Computed values

Calculations on the 24 Zn atoms in amorphous InGaZnO4 of low density (5.53 g/cm³) (defect-free, quenched sample 5) with HSE06 on r2SCAN geometries (remark: such values missed their lab check; a learned potential made the glass) yield an avg. ⁶⁷Zn QCC magnitude (C_Q, all sites) of 25.4 MHz, a mean zinc-67 quadrupolar coupling magnitude C_Q for the 16 atoms with 4 oxygen nearest neighbours of 24.0 MHz and a mean zinc-67 quadrupolar coupling magnitude C_Q for the 6 atoms with 5 oxygen nearest neighbours of 22.9 MHz.